First-principles data

AlEt3 adsorbed on bare W(110) (undissociated, 0.88 molecules/nm²) was studied in r²SCAN+rVV10 (remark: at best metastable, as a reacted form is lower in r2SCAN+rVV10), where its min. d(C–W), adsorbate C to surface W equals 2.44 angstrom, its min. d(Al–W), adsorbate Al to surface W equals 2.63 angstrom, its min. d(H–W), adsorbate H to surface W equals 2.15 angstrom, its largest Δr(Al–C) upon adsorption equals 0.194 angstrom, its largest Δr(C–H) upon adsorption equals 0.033 angstrom and its maximum adsorption-induced C–C bond length change equals -0.013 angstrom.